Computed values

[DFT (r2SCAN)] Ba3Ge2Zn3 [Cmcm]: N_5d(E_F) of Ba in states/(eV·Ba atom) = 0.61, N_3d(E_F) of Zn in states/(eV·Zn atom) = 0.007, N_4s(E_F) of Ge in states/(eV·Ge atom) = 0.018, N_4p(E_F) of Ge in states/(eV·Ge atom) = 0.39